{"compound": "Fe5Sn", "space_group": "Cmmm", "method": "r²SCAN", "volume [Å³ per atom]": 13}
{"compound": "iron trigallide (FeGa₃)", "space_group": "P4₂/mnm, No. 136", "method": "r²SCAN", "calculated density [g cm⁻³]": 7.08, "energy of cohesion [eV atom⁻¹]": 3.40}
{"compound": "VRhGe", "space_group": "Pnma", "method": "r²SCAN", "bulk elastic modulus [GPa]": 168}
{"compound": "GeSb₄Te₆S", "space_group": "P3̄m1, No. 164", "method": "rev-vdW-DF2", "calculated density [g cm⁻³]": 6.16, "energy relative to the most stable decomposition products [meV per atom]": 8}
{"compound": "Zr₂GeO₂", "space_group": "Amm2, No. 38", "method": "r²SCAN", "volume [Å³ per atom]": 14}
{"compound": "ZrV₂O₆ (zirconium vanadium oxide)", "space_group": "Pbcn, No. 60", "method": "r²SCAN+U", "calculated density [g cm⁻³]": 5.19, "energy relative to the most stable decomposition products [meV per atom]": 9}
{"compound": "Y₂ZrGeTe₆", "space_group": "Cm, No. 8", "method": "r²SCAN+rVV10", "magnetization M [Bohr magnetons per atom]": 0.0}
{"compound": "TaSiN₃", "space_group": "P2₁/c, No. 14", "method": "r²SCAN", "calculated density [g cm⁻³]": 7.09, "energy relative to the most stable decomposition products [meV per atom]": 47, "energy of cohesion [eV atom⁻¹]": 6.63}
{"compound": "NaV₃S₆ (sodium vanadium sulfide)", "space_group": "P1̄, No. 2", "system": "non-spin-polarized", "method": "r²SCAN", "heat of formation [eV atom⁻¹]": -1.1}
{"compound": "Nb₂SiO", "space_group": "P4/mmm, No. 123", "method": "r²SCAN", "bulk elastic modulus [GPa]": 187}
{"compound": "Mn-Fe-Co compound MnFe₂Co₂", "space_group": "R3̄m, No. 166", "method": "r²SCAN", "calculated energy band gap [eV]": 0.0}
{"compound": "Nb-W-Fe compound NbWFe₄", "space_group": "P6₃mc, No. 186", "method": "r²SCAN", "heat of formation [eV atom⁻¹]": 0.1}
{"compound": "Si₃S₇", "space_group": "P1, No. 1", "method": "r²SCAN+rVV10", "volume [Å³ per atom]": 24}
{"compound": "Zn₃Fe₂SiS₈", "space_group": "Pc, No. 7", "method": "r²SCAN", "magnetization M [Bohr magnetons per atom]": 0.0}
{"compound": "MnInGaAlO₆", "space_group": "P31m, No. 157", "method": "r²SCAN", "calculated density [g cm⁻³]": 5.74, "energy relative to the most stable decomposition products [meV per atom]": 84, "energy of cohesion [eV atom⁻¹]": 5.16}
{"compound": "LuSc3O6", "space_group": "Ia-3", "method": "r²SCAN", "volume [Å³ per atom]": 12}